Computed values

orthorhombic Ta2O5 in No. 59, -1.5% biaxial strain in the (100) plane, other dimensions held by CHGNet 0.3.0+D3(BJ) (machine-learned potential) -> E_strained − E_unstrained 9.675 meV per atom, ⟨σ_∥⟩ (tension positive) -6.892 GPa
monoclinic Si4Ge3Sn in No. 8, +0.8% uniaxial strain along [010] by GFN1-xTB (tight binding) -> E_strained − E_unstrained 0.491 meV per atom, applied uniaxial stress (σ > 0 for tension) 0.781 GPa